DFT results

DFT (PBEsol) run on SnGeSi4 in P3m1, +0.8% uniaxial strain along [0001] finished: lowest optical phonon at the zone centre (negative if imaginary) = 39.00 cm⁻¹
r2SCAN meta-GGA run on InSeO3F in P2_1/m, no. 11 finished: electron effective mass = 0.58 electron masses
DFT-LDA run on InAsO4 (indium(III) arsenate) in I4_1/amd, no. 141 finished: elastic constant C33 = 377.2 GPa, elastic constant C44 = 64.64 GPa, Poisson's ratio (Hill average) = 0.336, longitudinal speed of sound in a polycrystal = 6.363 km/s, transverse speed of sound in a polycrystal = 3.166 km/s, elastic Debye temperature = 464.3 K
MACE-MPA-0 (machine-learned potential) run on HfZrMn2Fe2P4 in C222, no. 21 finished: transverse speed of sound in a polycrystal = 3.212 km/s, elastic Debye temperature = 456.3 K